Calculated properties

Compound	System	Functional	Remark	Number of mobile carriers per dopant in the bands of the host	Calculated gap between occupied and unoccupied bands of the doped supercell at the sampled k-points [eV]
In2O3:La (Ia-3, [La] = 9.5×10²⁰ cm⁻³, 3.12% of In sites)	charge-neutral periodic doping, site bonded to 6 oxygen atoms, cell fixed to the undoped r2SCAN lattice, dopant site symmetry 2, no spin-orbit interaction	HSE06 on r2SCAN geometries	not checked against measurements; another form is close in energy, and other methods may prefer it	0.00	2.701